Computed values

With optB88-vdW, we obtain for BiNbTe4 (space group Imma) (+0.5% biaxial strain in the (010) plane) a theoretical band gap of 0.00 eV. Calculations on WMoS₃Se (space group P3m1) (+6.75% shear, axes [11̄00] and [112̄0]) with rev-vdW-DF2 yield a theoretical band gap of 0.73 eV. Calculations on a two-dimensional (2D) nanosheet of Mo₂NbS₅Se with GGA-PBE (remark: doubtful) yield a work function of 5.67 eV. Calculations on a two-dimensional (2D) nanosheet of HfSn₂S₅Se (under an in-plane biaxial strain of +1.2%) with WC (remark: doubtful) yield an electron affinity of 5.69 eV. Calculations on Li4ZrTiSi2O10 (space group P4mm) with LAK yield a hole mass (harmonic mean over directions) of 1.615 m_e. Calculations on CrN (space group I4/mmm) with GGA-PBEsol yield a lattice constant a of 2.884 Å, a lattice constant c of 4.062 Å, a density of 6.489 g/cm³, a mean distance to the nearest neighbour of 2.031 Å, a shortest distance from N to its first shell of neighbours of 2.031 Å and a longest distance from N to its first shell of neighbours of 2.039 Å. When CrN (fcc, Fm-3m) is measured, the density is 6.12 g/cm³. With GGA-PBEsol, we obtain for BaMnSb₂ (space group I4/mmm) (uniaxial [001] strain of -1.5%) a lattice constant a of 4.406 Å, a lattice constant c of 23.55 Å, a density of 6.331 g/cm³, a mean distance to the nearest neighbour of 2.997 Å, a shortest distance from Sb to its first shell of neighbours of 2.682 Å and a longest distance from Sb to its first shell of neighbours of 3.115 Å. Experimentally, unstrained BaMnSb2 (D023, I4/mmm) has a = 4.53, c = 24.34 Å. With PET-OMat-S (machine-learned potential), we obtain for CoNi₃Si₈ (space group Pm3̄m) (-1% equibiaxial strain in (111)) an energy relative to the unstrained cell of 1.782 meV/atom and a mean in-plane stress, positive in tension of -2.236 GPa.